{"formula": "ZnGaSn intermetallic", "sg": "#107", "xc": "DFT-r2SCAN", "unscreened free-carrier plasma energy ħω_p [eV]": 10.17, "minimum unscreened plasma energy over polarizations [eV]": 8.55, "first (lowest) plasmon energy [eV]": 13.43, "Q_LSP (−ε′/ε″) at 633 nm": 2.6, "solar absorptivity of the opaque material [%]": 9, "visible light transmittance of a 10 nm film [%]": 10}
{"formula": "SrRh3P2", "sg": "C2/m", "xc": "DFT-r2SCAN", "formation energy per atom [eV per atom]": -0.93}